Calculated properties

compound; symmetry; system; method; remark; result
β-trilithium antimonide; -; -; optB88-vdW; -; lowest zone-center optical phonon frequency (negative if imaginary) 163.2 cm^-1
tetragonal Al2CoIr; P4/mmm; uniaxially strained by +2% along [110]; DFT-PBEsol; -; average transverse strain -0.448 %
trigonal ScGe2SbTe5; P3m1; (0001) in-plane biaxial strain of +2%; DFT (LDA); -; volume 29 Å^3/atom
monoclinic ordered In0.2Ga0.4Al0.4Sb; Cm; -; DFT-PBE; doubtful: the gap is so narrow that the bands may be inverted; harmonic mean of the directional hole effective masses 0.047 mₑ